DFT results

| crystal | system | method | remark | result |
|---|---|---|---|---|
| low-density amorphous structure of InGaZnO$_{4}$ at 5.53 grams per cubic centimetre | Zn atom (bonded to 3 O; to 4 O without the defect; 1.99 Å from the defect) at an O vacancy (charge 0; the missing O was bonded to 1 In, 1 Ga and 2 Zn; nearest metals In at 1.9 Å, Zn at 2.0 Å, Zn at 2.2 Å, Ga at 2.3 Å and Zn at 3.6 Å) | HSE06 on r2SCAN geometries | such values missed their lab check; a learned potential made the glass | ⁶⁷Zn quadrupolar coupling constant C_Q 27.9 MHz |
| α-cristobalite SiO$_{2}$(101) surface with 4.9 single silanol groups per nm² | C atom (bonded to H, O and 2 C) of intact adsorbed AlMe2(OiPr), adsorbed at an areal density of 0.61/nm² | PBEsol ΔSCF on r2SCAN+rVV10 geometries | not checked against measurements | C 1s core-level shift (CLS) referenced to the C atom with H, O and 2 C neighbors in gas-phase Al(CH3)2(OiPr) -0.13 eV |
| diamond cubic Si | hydrogen–iron defect pair (H$_\text{i}$–Fe$_\text{i}$), charge +1, spin 1, about Cs symmetry, nucleus: Si with 4 Si at 2.35 to 2.38 Å and 1 Fe at 2.83 Å, 2.83 Å from the atom with the most spin, mean of 2 alike | DD-PBE0 on HSE06 geometries | - | Voronoi atomic spin population ρ -0.005 electrons |